First-principles data

orthorhombic AsPO₄ (Pnma, No. 62); r2SCAN+D4; net magnetic moment: 0.00 μB per atom
stannite-type copper magnesium tin sulfide; r2SCAN+rVV10; volume: 20.4 Å³ per atom
orthorhombic Bi₃AlO₆(110) surface (Cmc2₁, No. 36); r²SCAN; surface energy: 0.36 J/m²
rhombohedral ordered Hf₀.₅Ti₀.₅C (R-3m, No. 166); r2SCAN+rVV10; volume: 11.3 Å³ per atom